{"compound": "CsOsTeO6", "space_group": "P4_122", "method": "HSE06+D3", "max. atomic moment [Bohr magnetons]": 1.23, "μ0M [T]": 0.00}
{"compound": "V5B4S4", "space_group": "Pm", "method": "DFT (PBE)", "max. atomic moment [Bohr magnetons]": 1.56, "μ0M [T]": 0.00, "absolute value of the spin polarization at EF [%]": 0.0, "ferromagnetic stabilization energy relative to the lowest competing magnetic order [meV per magnetic atom]": -141.4}
{"compound": "RbKMnBr5", "space_group": "Pmmm", "method": "r²SCAN+U", "max. atomic moment [Bohr magnetons]": 4.00, "μ0M [T]": 0.00, "ferromagnetic stabilization energy relative to the lowest competing magnetic order [meV per magnetic atom]": -1}
{"compound": "Li2V8O5N5", "space_group": "P-6m2", "method": "DFT (r2SCAN)", "remark": "the magnetic order is undecided", "max. atomic moment [Bohr magnetons]": 0.25, "μ0M [T]": 0.00, "absolute value of the spin polarization at EF [%]": 0.0, "ferromagnetic stabilization energy relative to the lowest competing magnetic order [meV per magnetic atom]": -2}
{"compound": "CoMn2O4", "space_group": "I41/amd", "method": "r²SCAN+rVV10", "max. atomic moment [Bohr magnetons]": 3.28, "μ0M [T]": 0.79, "absolute value of the spin polarization at EF [%]": 100, "ferromagnetic stabilization energy relative to the lowest competing magnetic order [meV per magnetic atom]": -117, "experiment": "CoMn2O4 (spinel): saturation moment per atom 0.014 μB (4 K)"}
{"compound": "La2YMn3P3O3", "space_group": "P4/nmm", "method": "DFT (r2SCAN)", "max. atomic moment [Bohr magnetons]": 3.68, "μ0M [T]": 0.00, "ferromagnetic stabilization energy relative to the lowest competing magnetic order [meV per magnetic atom]": -517}
{"compound": "U3P2Se", "space_group": "C2/m", "method": "DFT (r2SCAN)", "max. atomic moment [Bohr magnetons]": 2.35, "absolute value of the spin polarization at EF [%]": 9}
{"compound": "K2MnF5 (potassium pentafluoromanganate(III))", "space_group": "C2/m", "method": "r²SCAN+U", "max. atomic moment [Bohr magnetons]": 3.27, "μ0M [T]": 0.00, "ferromagnetic stabilization energy relative to the lowest competing magnetic order [meV per magnetic atom]": -33}
{"compound": "KLiNi2O4", "space_group": "P21/c", "method": "r²SCAN+U", "max. atomic moment [Bohr magnetons]": 1.01, "μ0M [T]": 0.00, "ferromagnetic stabilization energy relative to the lowest competing magnetic order [meV per magnetic atom]": -2}
{"compound": "La2FeOsN5", "space_group": "P4/mmm", "method": "DFT (r2SCAN)", "max. atomic moment [Bohr magnetons]": 2.13, "μ0M [T]": 0.22, "absolute value of the spin polarization at EF [%]": 21, "ferromagnetic stabilization energy relative to the lowest competing magnetic order [meV per magnetic atom]": 15}
{"compound": "MnFeS2", "space_group": "P-42c", "method": "DFT (r2SCAN)", "max. atomic moment [Bohr magnetons]": 4.08, "μ0M [T]": 0.15, "ferromagnetic stabilization energy relative to the lowest competing magnetic order [meV per magnetic atom]": -278}
{"compound": "Tl2FePd3S6", "space_group": "P-3m1", "method": "DFT (r2SCAN)", "max. atomic moment [Bohr magnetons]": 2.10, "μ0M [T]": 0.00}
{"compound": "NaMnBO3", "space_group": "C2/c", "method": "r²SCAN+U", "max. atomic moment [Bohr magnetons]": 4.23, "μ0M [T]": 0.00, "ferromagnetic stabilization energy relative to the lowest competing magnetic order [meV per magnetic atom]": -35}
{"compound": "FeCoTlAs2", "space_group": "P4/nmm", "method": "DFT (r2SCAN)", "max. atomic moment [Bohr magnetons]": 2.81, "μ0M [T]": 0.00, "absolute value of the spin polarization at EF [%]": 0.0, "ferromagnetic stabilization energy relative to the lowest competing magnetic order [meV per magnetic atom]": -119.5}
{"compound": "ReCoP", "space_group": "Pnma", "method": "r²SCAN+rVV10", "max. atomic moment [Bohr magnetons]": 0.81, "μ0M [T]": 0.32, "absolute value of the spin polarization at EF [%]": 7, "ferromagnetic stabilization energy relative to the lowest competing magnetic order [meV per magnetic atom]": 15}
{"compound": "PuNi2Si2", "space_group": "I4/mmm", "method": "DFT (r2SCAN)", "max. atomic moment [Bohr magnetons]": 4.80, "μ0M [T]": 0.00, "absolute value of the spin polarization at EF [%]": 0.0, "ferromagnetic stabilization energy relative to the lowest competing magnetic order [meV per magnetic atom]": -49}